First-principles data

| Crystal | Space group | System | Theory | Remark | Result |
|---|---|---|---|---|---|
| La2ScAg | P4mm | (110) surface, 15.1 Å film | WC | - | D(E) averaged from about 0.2 eV below to about 0.2 eV above E_F 1.342 states/eV per atom |
| Ba3As | R-3m | (11-20)-oriented surface, 9.2 Å thick film | HSE06 | - | D(E) averaged from about 0.2 eV below to about 0.2 eV above E_F 0.708 states/eV per atom |
| Ti2Ga | Cmcm | (001) surface, 9.1 Å film | mBEEF | - | D(E) averaged from about 0.2 eV below to about 0.2 eV above E_F 1.357 states/eV per atom |
| Zr4AuGaN2 | P-6m2 | (11-20)-oriented surface, 4.9 Å thick film | r²SCAN | - | D(E) averaged from about 0.2 eV below to about 0.2 eV above E_F 0.606 states/eV per atom |
| ZrAuIn | P6_3/mmc | - | HSE06 | - | D(E) averaged from about 0.2 eV below to about 0.2 eV above E_F 0.267 states/eV per atom |
| PdZrSb2 | - | (100)-oriented film, around 8 Å in thickness, indices relative to the ordered structure's axes, outermost Sb exchanged for Sn | mBEEF | - | D(E) averaged from about 0.2 eV below to about 0.2 eV above E_F 0.656 states/eV per atom |
| ScTi4Ir5 | P4/mmm | (101)-oriented surface, 8.7 Å thick film | HSE06 | doubtful | D(E) averaged from about 0.2 eV below to about 0.2 eV above E_F 0.386 states/eV per atom |
| BaIrIn2 | Cmcm | (110)-oriented surface, 4.1 Å thick film | GGA-PBEsol | - | D(E) averaged from about 0.2 eV below to about 0.2 eV above E_F 0.548 states/eV per atom |
| Ta2RuPt | I4/mmm | (100) surface, 4.0 Å film | r²SCAN | - | D(E) averaged from about 0.2 eV below to about 0.2 eV above E_F 1.057 states/eV per atom |
| W2C | - | (11-20)-oriented film, roughly 10 Å in thickness, outermost W sites occupied by Nb | r²SCAN | - | D(E) averaged from about 0.2 eV below to about 0.2 eV above E_F 0.509 states/eV per atom |
| Co2Pt3Ni | P-3m1 | (0001)-oriented surface, 19.3 Å thick film | r²SCAN | - | D(E) averaged from about 0.2 eV below to about 0.2 eV above E_F 0.869 states/eV per atom; spin polarisation of the electronic states near the Fermi level -63.95 %; highest spin magnetic moment among all atomic sites 2.147 μ_B |
| FeCoPt | I4mm | (110)-oriented surface, 3.8 Å thick film | PBEsol+SOC | - | D(E) averaged from about 0.2 eV below to about 0.2 eV above E_F 1.221 states/eV per atom; highest spin magnetic moment among all atomic sites 2.999 μ_B; max. abs. orbital moment on a single atom 0.096 μ_B |